H/Si(100)-(2×1) at 1 ML coverage (one H on each dimerized Si), band of the antisymmetric deformation of CH3 bonded to N (the higher in wavenumber of 2 such; one mode per cell) at the reacting site after the step Si-H* + Hf(NEtMe)4 → Si-NEtMe* + HfH(NEtMe)3, 1.2 nm² cell; r2SCAN+rVV10 (remark: not checked against measurements; this method's intensities are noisy on Si and Ge, and weak ones by twofold or more; the product may have lower forms); IR band intensity per simulation cell (electric field along the surface normal) 0.2 km/mol
alpha-cristobalite SiO2 (101) surface carrying 4.9 × 10¹⁴ single silanols/cm², band of the symmetric Si-Cl stretch of Cl bonded to Si (mixed with the motion of the slab's own bonds; skeletal bend at Si bonded to three Cl and O; one mode per cell) at the reacting site after the step O-H* + Si(nPr)Cl3 → O-SiCl3* + C3H8, 1.6 nm² cell; r2SCAN+rVV10 (remark: not checked against measurements; the product may have lower forms; less sure, as it couples to atoms that were held); IR band intensity per simulation cell (electric field along the surface normal) 29 km/mol